DFT results

Formula & Space group & System & Functional & Remark & Result \\
\hline
HfO$_{2}$ (polar orthorhombic, No. 29) doped with Mg and Mo on 3.12% and 3.12% of the cation sites respectively & - & stress-free, one quasi-random Hf30MgMoO64 cell, single domain, axis 1 the long one and 3 along the polarization as counted from fluorite & r²SCAN & not checked against measurements & piezoelectric modulus d$_{33}$ -1.7 pm/V; piezoelectric modulus d$_{31}$ -6.7 pm/V; piezoelectric modulus d$_{32}$ -1.7 pm/V; piezoelectric modulus d$_{15}$ -4.8 pm/V; piezoelectric modulus d$_{24}$ 7.0 pm/V; clamped-film piezoelectric coefficient d33,f along c -3.73 pm/V \\
amorphous ternary oxide containing indium and zinc in a mole ratio of 1 to 1 & - & In atom (with a share of the trapped electrons; neighbours O at 2.22, 2.27, 2.29 and 2.58 Å; H at 2.02 Å; nearest metal Zn at 2.79 Å; 1.53 Å from the defect) at an O vacancy with one H 2.3 Å away (charge -1; as H on metal; the missing O was bonded to 1 In and 3 Zn; the metals nearest to the vacant site are In at 1.5 Å, Zn at 1.7 Å, Zn at 1.9 Å, Zn at 2.4 Å and Zn at 3.4 Å) & LAK on r²SCAN geometries & such values missed their lab check, which had only other elements; a learned potential made the glass; it may ionize in a larger cell; metals trap two of the electrons, and in HSE06 such forms are almost never as stable as charge +1 & ¹¹⁵In quadrupolar coupling constant C_Q 208 MHz; asymmetry parameter of the nuclear quadrupole interaction 0.65 \\
Si monovacancy near the interface between Al$_{2}$O$_{3}$ and Si(001) & - & 3.0 Å into the Si from interface 2, the lower (001) face of Si against Al2O3, at a site bonded to 4 Si & r²SCAN & one site in one model; one charge is only metastable; a nearby site is lower; a lower state of another sort isn't counted; a broken-symmetry spin state; the same calculation in HSE06 missed its lab check & Fermi energy relative to the Si VBM at which charge states +1 and 0 are equally stable -0.09 eV \\
gas-phase dissociative ionization e⁻ + ZrH(iPr)3 → Zr(iPr)3⁺ (rearranged) + H + 2 e⁻ & - & - & PBE0-D3(BJ)//ωB97X-D3(BJ) & not checked against measurements & thermodynamic energy threshold E$_{thr}$ at 0 K 7.86 eV \\
SiH$_{2}$CH$_{3}$ adsorbate on the Ni/Si-terminated NiSi(111) slab with a pre-existing Si adlayer of 2.6 atoms nm⁻² & - & 1.16 nm² cell & rev-vdW-DF2 & - & q$_{Bader}$(ads) 0.19 e; ΔΦ (after minus before adsorption) -0.26 eV; highest harmonic vibrational frequency of the adsorbate 3021 cm^-1 \\
clean (-111) surface of monoclinic ZrO$_{2}$ & - & ordered monolayer of the carboxylic acid C7HF5O2 (R-COOH → RCOO* + H*, R = pentafluorophenyl, H* on a surface anion), 2.25 molecules per nm², 1 per cell & rev-vdW-DF2 & this kind of calculation missed its lab check; such changes were mostly too negative & WF shift vs. uncoated substrate (flat-band vacuum-level step) -0.38 eV \\
F at the coincidence interface of Ru(0001) with Si-terminated 3C-SiC(111) & - & one solute atom per 0.76 nm², matched at 4:3 surface cells, rotated by 30°, SiC strained by 1.4% and 1.4% & RPBE & the same calculation in r2SCAN missed its lab check; an idealized interface, with no sites tried inside the SiC & ΔW$_{sep}$ per solute atom (Rice-Wang), solute on the Ru fracture surface, negative for embrittlement -2.05 eV \\
a-In–Ga–Zn–O with cation ratio In:Ga:Zn = 1:2:1 & - & O atom (bonded to 1 In and 3 Zn; 2.29 Å from the defect) at an O vacancy holding two H (charge +2; as one H on metal and a hydroxyl; the missing O was bonded to 2 Ga and 1 Zn; nearest metals Ga at 1.6 Å, Zn at 2.7 Å, Ga at 2.8 Å, Ga at 2.8 Å and Ga at 3.1 Å) & r²SCAN & not checked against measurements; a learned potential made the glass; without the cell's charged background, about 0.2 eV higher per unit of positive charge; with the core hole its sign may differ & initial-state contribution to the O 1s binding energy shift from the average over O atoms in the defect-free film -0.10 eV; initial-state O 1s core-level shift (CLS) from the same atom's binding energy in the pristine structure 0.27 eV \\
bare molybdenum (110) substrate & - & band of the C-H stretch of CH3 bonded to C (the lower in wavenumber of 2 such; 2 modes per cell) at the reacting site after the step SiH3(NiPr2) → SiH3* + NiPr2*, 1.1 nm² cell & GGA-PBEsol & such values missed their lab check in r2SCAN+rVV10; the product may have lower forms & intensity-weighted band center in the harmonic approximation 2789 cm^-1 \\
Cu/Ag(111) (single adatom, B step, triangular microfacet) & - & - & transition-state theory on PBEsol with r²SCAN+rVV10's prefactor & the same calculation in r2SCAN+rVV10 missed its lab check on barriers; the prefactor is assumed, and may be tenfold off; only a scale, as the barrier is under 3 kT & rate constant k(400 °C) per path for descent of the step by the exchange mechanism 1.2e+11 s⁻¹ \\
gas-phase reaction SiH(CH$_{3}$)$_{2}$(OCH$_{3}$) + CH$_{3}$OH → SiH(CH$_{3}$)(OCH$_{3}$)$_{2}$ + CH$_{4}$ & - & - & PW6B95-D3(BJ)//ωB97X-D3(BJ) & - & enthalpy change from reactants to products at 298 K -116.6 kJ/mol \\
Nb cluster with 5 atoms on Cu(100) & - & lowest form found, unreacted with the surface & r²SCAN+rVV10 & this method missed its lab check & E$_{b}$/n relative to isolated adatoms (positive = attractive) 1.65 eV; energy required to detach a single atom from the cluster onto the bare surface as an isolated adatom 1.37 eV; formation energy per atom with respect to bulk metal 1.39 eV; per-atom atomization energy of the supported cluster, to free atoms and the bare surface 5.37 eV; reaction energy for dissociation into adsorbed fragments of 3 and 2 atoms 1.80 eV \\
zinc blende GaN with Sr on 16.7% of the cation sites and Hf on 16.7% of the cation sites & - & stress-free, one quasi-random Ga32Sr8Hf8N48 cell & r²SCAN+rVV10 & - & volume per cation 26.44 Å^3 \\
amorphous In-Ga-Zn oxide (In:Ga:Zn = 2:1:2) & - & O atom (bonded to 3 In at 2.07 to 2.09 Å), defect-free, quenched sample 5 & r²SCAN with semicore states & such values missed their lab check; a learned potential made the glass & ¹⁷O quadrupolar coupling constant C_Q 3.25 MHz \\
OH-terminated m-HfO$_{2}$(001) (7.6 bridging OH nm⁻²) & - & surface Hf atom (bonded to 6 O, and to Cl of the adsorbate; 1.2 Å below the adsorbate-free surface's top heavy atom) beside the adsorbed product of the step O-H* + Si2Cl6 → O-Si(SiCl3)Cl2* + HCl (SiCl3 = trichlorosilyl), coverage 0.95 per nm² & HSE06 ΔSCF on r²SCAN+rVV10 geometries & its lab check passed, but had no case like this; the product may have lower forms; less sure for a transition metal in a compound & hafnium 4f7/2 core-electron binding energy shift (ΔCEBE) from the same level in the substrate 0.42 eV \\
alpha-alumina & R-3c & C$_{Al}$-F$_{O}$ associate, charge +1, spin 1/2, about C1 symmetry, nucleus: Al with 5 O at 1.83 to 2.13 Å and 1 F at 1.85 Å, 3.17 Å from the atom with the most spin & PBEsol on HSE06 geometries & - & ²⁷Al C$_{Q}$ -6.58 MHz; atomic spin population (Voronoi partitioning) 0.009 electrons \\
InGaZnO$_{4}$ (IGZO) & P2/m & W$_{In}$-O$_{i}$ associate, with its cations ordered, on the In site with 6 O neighbours at a mean 2.19 Å, net spin 0 μB at charge +1 and 1 μB at charge 0, in a metastable form at charge +1 & r²SCAN & one charge would lose its carrier to a band; such values missed their lab check & reorganisation energy λ for q = +1, starting at the q = 0 equilibrium geometry 0.88 eV; Huang–Rhys factor S for relaxation in charge state +1 from the geometry of charge state 0 22; effective mode energy in charge state +1, one-dimensional +1/0 configuration coordinate 34 meV; effective mode energy in charge state 0, one-dimensional +1/0 configuration coordinate 33 meV; emission bandwidth at 0 K for hole capture by a center of charge 0 0.46 eV \\
tetragonal tin monoxide & - & F$_{O}$-K$_{Sn}$ associate, charge 0, atom: O with 3 Sn at 2.13 to 2.15 Å and 1 K at 2.59 Å, 2.6 Å from the defect & PBEsol ΔSCF on r²SCAN geometries & such values missed their lab check & O 1s binding energy shift with respect to the pristine bulk -0.36 eV \\
amorphous ternary oxide containing indium and zinc in a mole ratio of 1 to 2 & - & O atom (bonded to 1 In and 3 Zn; 3.42 Å from the defect) at an O vacancy (charge 0; the missing O was bonded to 2 In and 2 Zn; nearest metals Zn at 2.1 Å, Zn at 2.2 Å, In at 2.3 Å, In at 2.6 Å and Zn at 3.3 Å) & r²SCAN & not checked against measurements; a learned potential made the glass; with the core hole its sign may differ & initial-state contribution to the O 1s binding energy shift from the average over O atoms in the defect-free film -0.12 eV; initial-state O 1s core-level shift (CLS) from the same atom's binding energy in the pristine structure 0.20 eV \\
LaF$_{3}$(0001) surface & - & ligand transfer F* + AlCl3 → Cl* + AlFCl2, which hands Cl to a top La atom (originally bonded to 9 F), 1.33 nm² cell & HSE06-D3(BJ)//r²SCAN+rVV10 & not checked against measurements & ΔE$_{ads}$ before reaction (negative if bound) -2.42 eV; ΔE (separated reactants → separated products) -0.45 eV; reaction energy from the separated reactants to the adsorbed products, before desorption -3.06 eV; energy to desorb the gaseous product 2.60 eV \\
the reaction SiH3CH3* → CH3* + SiH3* on Si-terminated CoSi2(111) precovered with 1.3 iPr-amd per nm² & - & 1.49 nm² cell, iPr-amd: N,N'-diisopropylacetamidinate & RPBE//rev-vdW-DF2 & - & E$_{a}$,rev (from separately adsorbed products) 2.66 eV; transition-state energy referenced to the vapor-phase reactant 3.00 eV \\
clean bixbyite Y$_{2}$O$_{3}$(111) surface & - & etch step CH2F2(g) → CH2F (on 1 O and 1 Y) + F (on 3 Y) (CH2F2 breaking its C-F bond), 1.94 nm² cell & r²SCAN+rVV10 & charges from the smooth valence density & total Bader charge Q of the gas-derived atoms in the TS structure -0.20 e; total Bader charge Q of the gas-derived atoms in the adsorbed-product structure -0.32 e \\
bare InN(10-10) & - & reaction Al(CH3)3(g) → Al(CH3)2* + CH3* (dissociative adsorption; Al(CH3)2 goes to the N atom and CH3 to the In atom) at two top atoms that face each other across a trough (bare In and bare N), 1.61 nm² cell & r²SCAN+rVV10 & - & Bader charge on the reacting In atom in the transition state 1.50 e; Bader charge on the reacting N atom in the transition state -1.78 e; Bader charge on the reacting Al atom in the transition state 2.40 e; Bader charge on the reacting C atom in the transition state -0.59 e \\
reaction AlH3(N(CH3)3)* → AlH3* + N(CH3)3* on Al/Sc-terminated Al3Sc(111) precovered with 6.9 Cl per nm² & - & 1.16 nm² cell & harmonic transition-state theory on rev-vdW-DF2 & this method missed its lab check on clean surfaces' barriers; an adsorbed state may be short-lived; it may split as it lands; only an estimate, as no saddle converged; may be too fast, as any rise to the separated fragments isn't counted & log10(k$_{1}$/s⁻¹), forward step, T = 200 °C 6.6; log10(k$_{1}$/s⁻¹), forward step, T = 300 °C 7.8; log10(k$_{1}$/s⁻¹), forward step, T = 400 °C 8.7 \\
bilayer of GaSe-type Ga2SSe (S-Ga-Ga-Se from the bottom) on GaSe midway between AbbA BaaB and AbbA CbbC stacking & - & sites lettered from the bottom, anions in capitals, strained to a common lattice & rev-vdW-DF2 & not checked against measurements & electrostatic potential difference (vacuum above minus vacuum below) 248.1 mV \\
gas-phase dissociation Sb(NEtMe)2(OH)⁺ → Sb(NEtMe)(OH)⁺ + NEtMe & - & - & ωB97M-V//ωB97X-D3(BJ) & not checked against measurements & ΔE$_{diss}$(0 K) 1.55 eV \\
unpassivated diamond (100) 2×1 with symmetric dimers & - & surface C atom (bonded to 3 C, and to C of the adsorbate; 0.2 Å above the adsorbate-free surface's top heavy atom; one of 2 alike) beside reacted AlMe2Cl (split into CH2AlCl (on C), CH3 (on C) and H (on C)), coverage 0.99 per nm² & HSE06 ΔSCF on r²SCAN+rVV10 geometries & its lab check passed, but had no case like this; other products may be lower & C 1s BE (vs. E$_{vac}$ of the adsorbate-free surface, one-point calibration to experiment) 290.71 eV; carbon 1s core-electron binding energy shift (ΔCEBE) from the same level in the substrate -0.29 eV \\
W$_{2}$C (ditungsten carbide) & P-31m & Cd$_{C}$ center, the lowest of the inequivalent sites, rich limits set by the pure elements or spontaneous vacancies, ignoring other compounds & RPBE on r²SCAN geometries & not checked against measurements & heat of solution of bulk cadmium at the W-rich limit 7.15 eV; heat of solution of bulk cadmium at the C-rich limit 7.25 eV \\
OH-terminated α-cristobalite SiO$_{2}$(101) with 4.9 single Si-OH groups per nm² & - & band of the Si-O stretch of OH bonded to Si (mixed with the bend of OH bonded to Si; motion of the slab's own bonds; the higher in wavenumber of 2 such; one mode per cell) at the reacting site before the step O-SiMe3* + SiH2Cl2 → O-SiH2Cl* + SiMe3Cl (earlier: SiMe3(NMe2) binds at O-H and loses NMe2 as HNMe2), 1.6 nm² cell & rev-vdW-DF2 & such values missed their lab check in r2SCAN+rVV10 & harmonic vibrational frequency 928 cm^-1 \\
gas-phase ligand exchange between RuHCl$_{3}$ and BH$_{3}$ to form RuH$_{2}$Cl$_{2}$ and BH$_{2}$Cl & - & - & ωB97X-D3(BJ) & - & new Ru–H bond length in the first product 1.54 Å; Ru–H Mayer bond order in the first product (new bond) 0.95; q$_{Hirshfeld}$(Ru) in product 1 0.44 e \\
As$_{2}$Se$_{3}$ (arsenic triselenide) & C2/m & Re$_{As}$ center, on the 4i site with 6 Se neighbours at a mean 2.68 Å & r²SCAN+rVV10 with HSE06 band edges & spin-orbit coupling matters here, and is left out; less sure for a partly filled d or f shell; this method missed its lab check & (1−/1+) thermodynamic transition level above the valence band edge 0.81 eV; (1−/1+) thermodynamic transition level below the conduction band edge 0.26 eV \\
Ta–N bond cleavage in TaO(OH)$_{2}$-NHTaO(OH)$_{2}$ (a cluster model of an oxidized tantalum nitride surface) by HCl in aqueous solution & - & 3 further explicit waters, etchant at 1 mol/L, its parts already together, a path on which the metal first binds the new group & ωB97M-V/C-PCM//B3LYP-D4 & this method missed its lab check; the change with temperature is unreliable; the metal has fewer neighbors than in many solids, so may react far more easily than its film; the metal may hold too few waters; ωB97M-V's barriers on metals are below measured ones; forms with a further bridge, which can be much lower, were left out & per-bond log10 TST rate (rate in s⁻¹) for 1 M preassociated etchant at T = 80 °C 4.5 \\